Calculated properties

According to HSEsol, a neutral Y vacancy (V_Y) (site 2 of 2) in Y₄SnC₂Bi in P6̄m2, hexagonal (32-atom host supercell) (remark: doubtful) has a density of states within about 0.4 eV of the Fermi level of 0.320 states/eV per atom. According to r²SCAN, a neutral Ni vacancy (V_Ni) in Y₅Ni₂Te in Fmmm, orthorhombic (32-atom host supercell) has a density of states within about 0.4 eV of the Fermi level of 0.898 states/eV per atom. According to HSE06, substitutional In on the Sn site (In_Sn) in Ag₂CuSnS₄ in I4̄, tetragonal (1 out of 4) has a density of states within about 0.4 eV of the Fermi level of 0.521 states/eV per atom. At the PBEsol level, substitutional Au on the Ni site (Au_Ni) (site 2 of 5) in TiNi₁₂Sb₃ in P4/mmm, tetragonal (8.33% Au doping) shows a density of states within about 0.4 eV of the Fermi level of 0.749 states/eV per atom. At the rev-vdW-DF2 level, YTaN2 in R-3m shows a density of states within about 0.4 eV of the Fermi level of 0.332 states/eV per atom. At the r²SCAN level, Ir₁₂Sn₃Ge in P4̄2m, tetragonal shows a density of states within about 0.4 eV of the Fermi level of 0.642 states/eV per atom. According to r²SCAN, substitutional Si on the Al site (Si_Al) in Mo₅RuAgAl in Pmm2, orthorhombic (1 out of 4) has a density of states within about 0.4 eV of the Fermi level of 0.584 states/eV per atom. At the PBEsol level, Hf3TiN4 in Cmmm shows a density of states within about 0.4 eV of the Fermi level of 0.363 states/eV per atom. According to HSE06, neutral antisite Nb on the Sn sublattice (Nb_Sn) (site 2 of 2) in NbMoSn₂S₈ in Pmm2, orthorhombic (24-atom host supercell) has a density of states within about 0.4 eV of the Fermi level of 0.278 states/eV per atom. According to HSE12, substitutional Ga on the B site (Ga_B) in Ta₂FeB₂ in P4/mbm, tetragonal (1 out of 12) has a density of states within about 0.4 eV of the Fermi level of 0.195 states/eV per atom, a spin polarisation near the Fermi level of -6.30 %, a net spin moment of the cell of 14.19 μB and a largest spin moment on one atom of 2.997 μB. At the r²SCAN level, Li substituting for Pd (next to 4 Au, 7 Pd and 1 W) in WPd4Au in Pmmm (1 in 24) shows a density of states within about 0.4 eV of the Fermi level of 0.540 states/eV per atom. According to LDA, Pd2NiIn3 in P4/mmm has a density of states within about 0.4 eV of the Fermi level of 0.404 states/eV per atom. According to r2SCAN-L, a neutral Ir vacancy (V_Ir) in MoIrSi in Pnma, orthorhombic (24-atom host supercell) has a density of states within about 0.4 eV of the Fermi level of 0.706 states/eV per atom. At the r2SCAN+SOC level, substitutional Ga on the Au site (Ga_Au) in AuGeAs₂ in I4̄2d, tetragonal (1 out of 8) shows a density of states within about 0.4 eV of the Fermi level of 0.354 states/eV per atom. At the r²SCAN level, substitutional Fe on the Ru site (Fe_Ru) in RuCo₂Ni in P6̄m2, hexagonal (1 out of 9) shows a density of states within about 0.4 eV of the Fermi level of 0.959 states/eV per atom, a spin polarisation near the Fermi level of -33.69 % and a largest spin moment on one atom of 2.840 μB. According to HSE06, Ta3NbW4 in Pmmm has a density of states within about 0.4 eV of the Fermi level of 0.652 states/eV per atom. At the r2SCAN+D3(BJ) level, a neutral Ti vacancy (V_Ti) (site 2 of 2) in ZrTi₄Se₁₀ in P3̄m1, trigonal (45-atom host supercell) shows a density of states within about 0.4 eV of the Fermi level of 0.360 states/eV per atom. At the HSE06 level, V₂WGe₆ in C222, orthorhombic shows a density of states within about 0.4 eV of the Fermi level of 0.308 states/eV per atom. According to PBEsol, substitutional Pt on the Co site (Pt_Co) in Co₂ZrSi₂ in I4/mmm, tetragonal (1 out of 10) has a density of states within about 0.4 eV of the Fermi level of 0.566 states/eV per atom. According to HSE06, a neutral Si vacancy (site 3 of 4) in Ge2Si5C in Amm2 (32-atom cell) has a density of states within about 0.4 eV of the Fermi level of 0.121 states/eV per atom. At the r2SCAN+SOC level, substitutional Sb on the Ge site (Sb_Ge) (site 2 of 8) in Co₃Ni₅Ge₈ in Pm, monoclinic (1 out of 16) shows a density of states within about 0.4 eV of the Fermi level of 0.355 states/eV per atom. At the r²SCAN level, MgCuSi in P31m, trigonal shows a density of states within about 0.4 eV of the Fermi level of 0.371 states/eV per atom. At the r²SCAN level, a neutral Ni vacancy (V_Ni) in MnNi₂Zn in P4/mmm, tetragonal (32-atom host supercell) shows a density of states within about 0.4 eV of the Fermi level of 0.359 states/eV per atom, a spin polarisation near the Fermi level of -12.27 %, a net spin moment of the cell of 39.16 μB and a largest spin moment on one atom of 3.880 μB. At the r²SCAN level, B27-TiB shows a density of states within about 0.4 eV of the Fermi level of 0.493 states/eV per atom.